Simulation summary

Formula	Space group	System	Theory	Remark	Substitution energy E_sub [eV]
Cd6S4SeTe	P1	Ga(Cd) (next to 3 S and 1 Se), 1 out of 24	DFT-LDA	doubtful: it includes the strain energy of another functional's geometry	0.5